| Compound | Method | Charge on the ruthenium centre in the product by Hirshfeld partitioning [e] |
|---|---|---|
| the gas-phase oxidative addition Ru(C6H6) + HBr → RuH(C6H6)Br | ωB97X-D3(BJ) | 0.30 |